{"compound": "NO on O-terminated TiN(111), with 1 ML O in the next-layer N sites and 1/3 of the O atoms capped by H", "system": "molecular adsorption, coverage 1.08 nm⁻²", "method": "rev-vdW-DF2", "remark": "an idealized termination; a bond of the surface opens", "shortest bond from adsorbate O to surface Ti [Å]": 1.87}